HfZr2MoN4 (P3m1), neutral Hf vacancy, 32-atom cell
functional: DFT-HSE06
DOS within ~0.4 eV of E_F: 0.325 states/eV per atom

rhombohedral SrAu₂Cu (101̄0) surface (R3̄m), t_film = 7.7 Å
functional: DFT-r2SCAN
surface energy: 0.98 J m⁻²

orthorhombic RuWO₅ (Pmma)
functional: HSE03+SOC
DOS within ~0.4 eV of E_F: 0.203 states/eV per atom

trigonal CaMg₂AsSb (112̄0) surface (P3m1), t_film = 13.5 Å
functional: DFT (LDA)
CBM depth below vacuum: 3.52 eV

InCrO3 (Pnma), (100) surface, 5.4 Å film
functional: DFT-HSE06
remark: not the ground state
net magnetic moment μ: 0.60 μB per atom

Mg2Cd4SSe5 (P1)
functional: PBEsol+D3(BJ)
m_h* (harmonic average over directions): 0.390 mₑ
Cd₆SSe₅–Mg₆SSe₅ mixing energy (P31m endmembers as reference): 2.976 meV per atom

MnPd4 (I4/m), (110) surface, 8.6 Å film
functional: DFT-r2SCAN
remark: not the ground state
DOS within ~0.2 eV of E_F: 0.869 states/eV per atom
DOS spin polarization near E_F: -32.21 %
largest on-site spin moment: 4.323 μ_B

monoclinic SnTaO₃ (C2), Sn-site Ga (GaSn) (site 2 of 2), 1 of 6 replaced
functional: DFT-HSE06
calculated ε(lowest unoccupied) − ε(highest occupied): 0.000 eV

tetragonal Ba₂Zn₃Ga₄Sn (P4̄m2), neutral Ba self-interstitial (Baᵢ), calculated in a cell of 30 atoms
functional: DFT-r2SCAN
DOS within ~0.4 eV of E_F: 0.277 states/eV per atom

orthorhombic Hf₂V₃W₄ (Immm)
functional: DFT-r2SCAN
DOS within ~0.4 eV of E_F: 0.968 states/eV per atom
Hf₅W₄–V₅W₄ mixing energy (I4/mmm endmembers as reference): 38.02 meV per atom

monoclinic MgPb₆S₇ (100) surface (C2/m), t_film = 12.9 Å
functional: DFT (LDA)
CBM depth below vacuum: 3.65 eV

tetragonal Hf₅ScRu₄Ga₂ (I4/mmm)
functional: PET-OMAD-S (machine-learned potential)
polycrystalline transverse sound velocity: 2.374 km/s
elastic-constant Debye temperature T_D: 307.9 K

1T-NbS2 (P-3m1), Ge substituting for S, 1 in 18
functional: GFN1-xTB (tight binding)
remark: doubtful: this method may have relaxed the cell to another structure than the given one
DOS within ~0.4 eV of E_F: 0.902 states/eV per atom

tetragonal Ag₈As (I4/mmm), Ag-site Pd (PdAg) (next to 10 Ag and 2 As), 1 of 24 replaced
functional: r2SCAN+SOC
DOS within ~0.4 eV of E_F: 0.295 states/eV per atom

rhombohedral HfW₂C₂ (R3̄m)
functional: DFT-PBEsol
DOS within ~0.4 eV of E_F: 0.420 states/eV per atom

hexagonal Pd₆HfGe₄ (P6̄m2)
functional: HISS
DOS within ~0.4 eV of E_F: 0.227 states/eV per atom

orthorhombic V₃NiPt (Cmcm)
functional: DFT-PBEsol
formation energy per atom: -0.33 eV atom⁻¹

tetragonal Cs₂PdHgCl₆ (100) surface (I4/mmm), t_film = 11.1 Å
functional: HSE03
calculated electronic band gap: 2.46 eV

orthorhombic AuCu₅ (100) surface (Cmmm), t_film = 9.2 Å
functional: DFT-r2SCAN
remark: doubtful: the k-mesh, or the interpolation on it, may be too coarse
WF: 4.58 eV

orthorhombic Sr₃Ga₄ (100) surface (Immm), t_film = 4.3 Å
functional: DFT-HSE06
remark: doubtful: it includes the strain energy of another functional's geometry
surface energy: 0.67 J m⁻²

VMnRuZn (F-43m)
functional: DFT-PBEsol
remark: doubtful
calculated electronic band gap: 0.00 eV

cubic ordered LaIn₀.₅Ga₀.₅ (110) surface (Fm3̄m), t_film = 8.1 Å
functional: v2-sregTM
DOS within ~0.2 eV of E_F: 1.248 states/eV per atom

tetragonal Sc₄ZrZn (110) surface (P4/mmm), t_film = 4.5 Å
functional: DFT-PBEsol
surface energy: 1.26 J m⁻²

monoclinic In₂GaAlP₄ (Pm), neutral Al vacancy (VAl) (site 2 of 2), 32 atoms per supercell, pure elements as reference
functional: PBEsol+D3(BJ)
remark: doubtful: it includes the strain energy of another functional's geometry
formation energy E_f: 3.86 eV